First-principles data

| formula | system | functional | remark | total spin moment in charge state 0 [μ_B] | nearest-neighbor distance of the Si atom, to Si, charge state 0 [Å] | intrinsic atomic orbital (IAO) partial charge of Si in charge state 0 [e] |
|---|---|---|---|---|---|---|
| Si on C's site near the interface of nitrided SiO2 on 4H-SiC(11-20) | 2.1 Å into the 4H-SiC from interface 2, at a site bonded to 4 Si | HSE | one site in one model | 0.00 | 2.144 | -0.35 |